Computed values

Calculations on HgCd4S5 (11-20) (R3m, rhombohedral) with HSE06, as a correction to r²SCAN+rVV10 yield a HSE06 ionization potential of the most stable surface of 6.29 eV and an electron affinity (EA) from the HSE06 hybrid functional of 4.70 eV.